DFT results

According to HSE06 on r2SCAN geometries, an O atom (bonded to 1 In, 1 Ga and 2 Zn at 1.83 to 2.32 Å) in glassy InGaZnO4 (defect-free, melt-quenched sample 4) (remark: such values missed their lab check; a learned potential made the glass) has a ¹⁷O C_Q of -2.95 MHz.

According to r2SCAN+rVV10//rev-vdW-DF2, solid Mo(C9H14Si)2 (C9H14Si has SMILES C[Si](C)(C)c1ccccc1) (molecular crystal, space group P212121, 4 formula units per primitive cell, hypothetical packing copied from the Cr analogue) (remark: the same calculation in rev-vdW-DF2 missed its lab check on differences between like compounds) has a static sublimation energy without vibrational contributions of 131.0 kJ/mol and a sublimation enthalpy at 298 K, estimated as the static lattice energy magnitude minus 2RT of 126.1 kJ/mol.

At the RPBE ΔSCF on r2SCAN+rVV10 geometries level, an I atom (bonded to Si) of intact adsorbed SiH2I2 on clean CoSi2(111) surface with Si–Co–Si trilayer termination (at a coverage of 0.91/nm²) (remark: not checked against measurements; at best metastable, as a reacted form is lower) shows an I 3d5/2 BE shift (after adding the work function of the surface without adsorbates, reference: I attached to Si in SiH2I2 vapor) of -1.17 eV.

According to r2SCAN+rVV10 with PBEsol's Born charges and ε∞, rutile TiO2 with 1 Zr for Ti in 8 formula units ((110) film clamped to the lattice of IrO2, space group P1, the ideal rutile cell's axes a ≤ b, single domain at 0 K and fixed strain) (remark: this method missed its lab check; for one orientation of the dopants; seems to include a switch that may be irreversible; the cell is polar, so this may be a frozen ferroelectric's response; undoped rutile TiO2 comes out much too soft) has a large-signal out-of-plane permittivity over ±1 MV/cm of 260, an induced OOP polarization at 1 MV/cm (dielectrically stiffer sense) of 18.64 μC/cm2 and an ESD (1 MV/cm, field normal to film, stiffer sense) of 9.38 J/cm³.

At the r2SCAN on r2SCAN+rVV10 geometries level, the reaction Si-O + HF → Si-F + H-O of one molecule with one Si-O bond in a-SiO_x with x = 1.5 (simulation cell: Si44O66) (single 1.66 Å Si-O bond singled out for a low TS, attacked Si center bearing 3 O and 1 Si, outgoing O attached to 2 Si with its other bond 121° from the one that breaks) (remark: the same calculation in r2SCAN+rVV10 missed its lab check on reaction energies; the glass is a bond-switching model) shows a reaction energy ΔE referenced to the isolated molecule and the bare glass, negative if favorable of -0.29 eV.

At the binary-encounter-Bethe (BEB) theory on Hartree-Fock orbitals with an ωB97M-V threshold level, gaseous Ir(CO)(CNMe) (name: carbonyl(methyl isocyanide)iridium) (remark: not checked against measurements; Hartree-Fock's electronic state may differ from DFT's) shows a maximum total electron ionization cross section σ_max of 15.3 Å² and an E(σ_max) for electron-impact ionization of 78 eV.

At the PBEsol (partly with r2SCAN force constants) + T-matrix and Boltzmann transport level, interstitial N in alpha-aluminium oxide (R-3c) (direction-averaged, q = -3, n_def = 1e20 cm⁻³, carrier-phonon scattering not included) (remark: the same calculation in r2SCAN missed its lab check on dopants that give free carriers; the defect's scattering is probably a little low) shows a lattice thermal conductivity at 300 K with defect scattering from force-constant changes only (defect mass neglected) of 27.0 W/(m·K).

According to r2SCAN, a pair made of a C atom occupying a Si lattice site and interstitial K in quartz (silicon(IV) oxide) (P3221) (charge +1, C1 symmetry, local vibrational mode: the 2nd highest of 4, in a phonon gap) (remark: its lab check passed, but had no case like this; may depend on the cell's size and k-points) has a change in harmonic wavenumber when the defect's carbon-12 atom is replaced by carbon-13 of -21.5 cm^-1.

According to RPBE-D3//r2SCAN+rVV10, SiI4 adsorbed on amorphous HfO2 with 6.7 OH per nm² (coverage 0.84 per nm², reacted: split into SiI3 (on O) and I (on Hf), 1 I-Si bond opened) (remark: not checked against measurements; one small patch, and a learned potential made the glass; other products may be lower) has a reactive chemisorption energy, gas-phase reference (negative = exothermic) of -1.93 eV.

According to DLPNO-CCSD(T)/CBS//B3LYP-D4 plus ωB97M-V/SMD solvation, the reaction of the HF2⁻ anion with SiH3–SnH3 (model compound for SiGeSn) that cleaves the Si–Sn linkage in water (associative pathway, 3 additional explicit waters, etchant concentration 1 mol/L) (remark: this method missed its lab check; no saddle was found, so a constrained structure stands in for it) has a Gibbs energy at 25 °C of the second transition state, where the silicon–tin bond breaks, referenced to infinitely separated reactants of 47.4 kJ/mol.

According to B2GP-PLYP-D3(BJ)//ωB97X-D3(BJ), the gas-phase dissociation SbHMe2 → SbHMe + CH3 (remark: not checked against measurements) has a bond strength (BDE, 0 K) of 2.39 eV.

According to r2SCAN, C trapped at a vacancy of Si in Ni3Si (Pm-3m) (C next to 4 Ni) (remark: not checked against measurements) has a binding energy of interstitial carbon to the vacancy excluding ZPE (positive for attraction) of 0.86 eV and an interstitial C–vacancy binding energy including zero-point energy (positive = attractive) of 0.91 eV.

At the r2SCAN with half a core hole level, an O atom (neighbours Ga at 1.84 Å (which has 4 O), Ga at 1.91 Å (3 O), In at 2.16 Å (6 O); 3.09 Å from the defect) at an O vacancy (charge 0; the missing O was bonded to 2 In, 1 Ga and 1 Zn; nearest metals Ga at 1.7 Å, Zn at 1.7 Å, In at 2.5 Å, In at 3.0 Å and Ga at 3.5 Å) in amorphous In-Ga-Zn oxide (In:Ga:Zn = 5:1:3) (1 eV broadening, energy scale calibrated to ZnO's measured peak) (remark: not checked against measurements; a learned potential made the glass) shows an O K-edge absorption cross section at the 1st of 3 peaks of 1.04 Mb, a maximum cross-section σ_max of O K-edge absorption peak 2 of 3 of 1.20 Mb and an O K-edge XANES peak cross-section (peak 3 of 3) of 0.41 Mb.

At the RPBE ΔSCF on r2SCAN+rVV10 geometries level, a Cl atom (bonded to Si) of intact adsorbed SiH3Cl on clean NiAl(110) slab (at a coverage of 1.08/nm²) (remark: not checked against measurements; partly dissociated, with a bond stretched by over 18%; at best metastable, as a reacted form is lower) shows a Cl 2p3/2 BE shift (after adding the work function of the surface without adsorbates, reference: Cl attached to Si in SiH3Cl vapor) of -2.56 eV.

At the transition-state theory on HSE06-D3(BJ)//r2SCAN+rVV10 level, the reaction SiH4 → SiH3* + H* (opening one of the surface's Si-Ge bonds) on Si0.5Ge0.5(100)-2×1 surface with one hydrogen atom bonded to each end of every dimer (at a gas pressure of 10 Pa, in a 1.22 nm² simulation cell) (remark: r2SCAN+rVV10 missed its lab check on sticking probabilities; one random arrangement of the alloy; with estimated vibrations) shows a common logarithm of the net per-site reaction rate in s⁻¹ at 150 °C, competition from other reactions ignored of -19.3, a common logarithm of the net per-site reaction rate in s⁻¹ at 250 °C, competition from other reactions ignored of -15.0, a common logarithm of the net per-site reaction rate in s⁻¹ at 350 °C, competition from other reactions ignored of -12.2 and a common logarithm of the net per-site reaction rate in s⁻¹ at 450 °C, competition from other reactions ignored of -10.1.

At the ωB97M-V/SMD//B3LYP-D4 with 12 explicit outer waters level, [Sn(C6H4O2)(OH)2]²⁻(aq) (seesaw, singlet, ligand bound by 2 phenolic O; ligand, in any protonation state: catecholate) shows a summed IAO partial charge of the outer waters of -0.69 e.